{"compound": "ZnLiPS₄", "space_group": "I4̄, No. 82", "system": "(100) face, 5.7 Å film", "method": "GGA-PBEsol", "ionisation energy [eV]": 6.32}
{"compound": "rucklidgeite (PbBi2Te4)", "space_group": "R-3m", "method": "rev-vdW-DF2", "calculated direct band gap [eV]": 0.438}
{"compound": "PdNiGeSi", "space_group": "Pmn21", "method": "GGA-PBEsol", "atomic volume [Å³ per atom]": 13.9}
{"compound": "CdAu₃", "space_group": "Pm3̄m, No. 221", "method": "PW91", "D(E) averaged from about 0.2 eV below to about 0.2 eV above EF [states/eV per atom]": 0.317}
{"compound": "M-TaYO₄", "system": "(010) face, 16.6 Å film", "method": "revTPSS", "ionisation energy [eV]": 7.10}
{"compound": "AuRb", "space_group": "Pm3̄m, No. 221", "system": "neutral gold vacancy, 32-atom cell, Rb-rich", "method": "PBE+D4", "remark": "doubtful: it includes the strain energy of another functional's geometry", "defect formation enthalpy ΔHf [eV]": -0.04}
{"compound": "PbGe₃TeSe₃", "space_group": "Cm, No. 8", "method": "GGA-PBE", "bulk modulus B [GPa]": 30}
{"compound": "Sr₃P₄", "space_group": "Fdd2, No. 43", "system": "(010) face, 4.3 Å film", "method": "HSE", "ionisation energy [eV]": 3.56}